{"formula": "amorphous InGaZnO_x (In/Ga/Zn molar ratio 3/1/1)", "case": "Ga atom (bonded to 4 O; 3.75 Å from the defect) at an O vacancy (charge +2; the missing O was bonded to 3 In; nearest metals In at 2.2 Å, In at 2.5 Å, In at 3.1 Å, Ga at 3.5 Å and In at 3.5 Å)", "xc": "DFT (r2SCAN)", "remark": "such values missed their lab check; a learned potential made the glass", "⁷¹Ga quadrupole coupling constant (C_Q) [MHz]": 27.7, "asymmetry parameter of the nuclear quadrupole interaction": 0.27}
{"formula": "aluminum nitride", "case": "defect pair of a zirconium-on-aluminum substitution and a vacant nitrogen site (Zr_Al–Va_N), charge -1, spin 1/2, about Cs symmetry, nucleus: Al with 3 N at 1.91 to 1.95 Å, 2.75 Å from the atom with the most spin", "xc": "PBEsol on HSE06 geometries", "quadrupole coupling constant C_Q(²⁷Al) [MHz]": -7.20, "N↑ − N↓ in the atom's Voronoi cell [electrons]": 0.066}
{"formula": "the gas-phase dissociative ionization e⁻ + WOCl4(OH2) → WCl4(OH2)⁺ + O + 2 e⁻", "xc": "CCSD(T)//ωB97X-D3(BJ)", "remark": "not checked against measurements; some of this molecule's thresholds have a large triples correction", "reaction threshold energy from thermochemistry at 0 K [eV]": 13.84}
{"formula": "gas-phase dissociation HfCl3(NH3)⁻ → HfCl2(NH3)⁻ (as loosely held pieces) + Cl", "xc": "ωB97M-V//ωB97X-D3(BJ)", "remark": "not checked against measurements", "D(0 K) [eV]": 5.57}
{"formula": "hydroxylated (001) face of monoclinic-phase HfO2 with bridge-bonded OH at an areal density of 7.6 nm⁻²", "case": "band of the bend of OH bonded to two Hf (mixed with the symmetric Hf-O stretch of O bonded to two Hf; the 5th highest in wavenumber of 5 such; one mode per cell) at the reacting site after the step O-H* + (O)2HfCl2* → (O)3HfCl* + HCl (earlier: HfCl4 binds at O-H and loses Cl as HCl, then the grafted group loses Cl as HCl to another O-H; one surface proton had also moved), lateral cell size 1.1 nm²", "xc": "r2SCAN+rVV10", "remark": "the product may have lower forms; less sure, as it couples to atoms that were held", "portion of the band attributable to the stated motion [%]": 34}
{"formula": "an extra H atom in amorphous W36Si14N50", "case": "in one cell, at the most stable site, with nearby atoms W 1.86, W 1.91, N 2.45 Å away, without zero-point energy", "xc": "RPBE on rescaled r2SCAN geometries", "remark": "not checked against measurements; a site's energy may be too low, if the glass itself settled; a learned potential made the glass", "E_sol (most stable site, per atom, vs. H2 gas) [eV]": -0.58}
{"formula": "the reaction Ir(CH2CHCH2)* → Ir(CH2CHCH)* + H* on Si-terminated IrSi(011) (axes b < a < c) precovered with 2.5 Cl per nm²", "case": "1.57 nm² cell", "xc": "rev-vdW-DF2", "remark": "this method missed its lab check on clean surfaces' barriers; the barrier may be too low, as DFT didn't follow the whole path", "E_TS − E_IS, with the adsorbed reactant as initial state [eV]": 1.94, "reverse barrier referenced to the products adsorbed separately [eV]": 1.36, "difference in gas-referenced transition-state energy between the covered and clean surfaces (covered − clean) [eV]": 0.25}
{"formula": "hydroxylated (101) surface of α-cristobalite SiO2, 4.9 OH nm⁻², all single silanols", "case": "reaction O-GeH3* + O3 → O-GeH2(OOOH)* (oxidant's insertion; following O-H* + Ge2H6 → O-GeH3* + GeH4; the grafted Ge is bonded to one O of the surface; GeH3 = germyl), 1.63 nm² slab cell", "xc": "transition-state theory on ωB97M-V//r2SCAN+rVV10", "remark": "not checked against measurements; one determinant describes ozone poorly", "log10 r (r in s⁻¹ per free site), from the gas phase at 1 Torr and 100 °C": -1.9, "log10 r (r in s⁻¹ per free site), from the gas phase at 1 Torr and 200 °C": -1.2, "log10 r (r in s⁻¹ per free site), from the gas phase at 1 Torr and 300 °C": -0.7, "log10 r (r in s⁻¹ per free site), from the gas phase at 1 Torr and 400 °C": -0.3, "log10 of the rate coefficient in s⁻¹ for crossing the barrier out of the adsorbed state at 100 °C": 4.9, "log10 of the rate coefficient in s⁻¹ for crossing the barrier out of the adsorbed state at 200 °C": 6.3}